Mn4KO8 (C2/m)
functional: HSE06
calculated band gap: 1.9 eV

LiCoFeO3 (C2/m)
functional: r2SCAN+U
density ρ: 5.10 g/cm^3

BiEuS2F (P4/nmm)
functional: r²SCAN
atomic volume: 22 Å³ per atom

Cs2TlCuF6 (Fm-3m)
functional: HSE06
calculated band gap: 2.3 eV

perovskite CaCsCl3
functional: r2SCAN+rVV10
atomic volume: 31 Å³ per atom

CoMn2FeO6(OH)2 (Pm)
functional: r²SCAN
site magnetic moment (max.): 3.79 μ_B
μ0M: 0.10 T
lowest energy among non-FM spin configurations, referenced to FM: -67.2 meV per magnetic atom

BaS·2H2O (P4mm)
functional: r2SCAN+rVV10
atomic volume: 12 Å³ per atom

Y4Bi2F (I4/mmm)
functional: r²SCAN
atomic volume: 26 Å³ per atom

Rb2SiH6 (Fm-3m)
functional: HSE06
calculated band gap: 3.2 eV

PtZnF6 (R-3)
functional: PBE
calculated band gap: 2.0 eV

RhPdLiF6 (P-31c)
functional: PBE
density ρ: 4.91 g/cm^3
decomposition energy (negative if stable): -9 meV per atom
energy of cohesion: 3.73 eV per atom

HfMn2 (Fd-3m)
functional: PBE
shear modulus μ: 57.7 GPa
elastic modulus: 157 GPa